At the HSE06 level, NaGaGeSe$_{4}$ (I$\bar{4}$, #82) shows a computed band-gap energy of 2.91 eV.

According to r2SCAN, VCr$_{2}$C (Cmcm, #63) has a density of 7.03 g cm⁻³, an energy above the convex hull of competing phases of 199 meV/atom, a cohesion energy of 4.92 eV/atom and a D(E$_{F}$) of 0.72 per eV per atom.

According to r2SCAN, a neutral Ca vacancy in Sr2CaPtAsTe2 (P63/mmc) has a total magnetic moment difference (cell with one vacancy minus perfect cell) of 0.00 μB.

At the r2SCAN level, Li$_{4}$Mg$_{2}$SiSe$_{2}$ (P$\bar{3}$m1, #164) shows a density of 2.50 g cm⁻³, an energy above the convex hull of competing phases of 43 meV/atom and a cohesion energy of 3.14 eV/atom.